Computed values

| Compound | Symmetry | System | Method | Remark | Result |
|---|---|---|---|---|---|
| ordered NbGe0.25Sn0.75 | No. 215 | - | DFT-HSE06 | without LO-TO splitting | highest zone-center phonon 260 cm⁻¹ |
| CsAgS | P63/mmc | - | DFT (LDA) | - | hole mass (harmonic mean over directions) 0.169 m_e |
| Au2KCs3AsP | No. 6 | -2% equibiaxial strain in (001) | DFT-r2SCAN | - | energy relative to the unstrained cell 1.638 meV/atom; mean in-plane stress, positive in tension -0.390 GPa |
| GaInSSe | No. 8 | -0.75% equibiaxial strain in (001) | MN15 | - | calculated band gap 3.51 eV |
| Sc2YLa3Se3S3 | No. 8 | with the lattice vectors of La3YLu2Se3S3 | DFT-r2SCAN | without LO-TO splitting | highest zone-center phonon 291 cm⁻¹ |
| BiLaBa2O6 | No. 225 | - | DFT-PBEsol | - | volume 17.0 Å³ per atom |
| PtSrSO6 | No. 149 | - | r²SCAN+D3(BJ)-ATM | - | volume 12.3 Å³ per atom |
| Mn9Co2Pt | P-3m1 | - | RPA@PBEsol | doubtful: it includes the strain energy of another functional's geometry | formation energy 0.03 eV per atom |
| B4NAs2Sb | I-42m | at 0.5 GPa | DFT-r2SCAN | without LO-TO splitting | highest zone-center phonon 803 cm⁻¹ |
| PdPtCo2 | No. 123 | - | r²SCAN+rVV10 | - | magnetic moment 1.25 μB per atom |
| SiBiSe3 | No. 162 | with the lattice vectors of SiBiTe3 | DFT (LDA) | without LO-TO splitting | highest zone-center phonon 544 cm⁻¹ |
| Pb3ZnS3Se | No. 160 | - | DFT-HSE06 | - | lowest optical phonon at the zone centre (negative if imaginary) -54.73 cm⁻¹ |
| HfGa2MgO6 | No. 146 | +2.4% [11-20] uniaxial strain | AM05 | - | calculated smallest direct gap 3.564 eV |
| As2STeSe | No. 10 | - | r²SCAN+rVV10 | doubtful | hole mass (harmonic mean over directions) 0.378 m_e |
| Sn4Ag2Pd | No. 166 | with the lattice vectors of PdCu2Sn4 | DFT-PBEsol | - | density of states within about 0.2 eV of the Fermi level 0.363 states/eV per atom |
| MgInI2Cl | P4/mmm | - | DFT-HSE06 | - | highest zone-centre vibration of the computed cell 344.5 cm⁻¹ |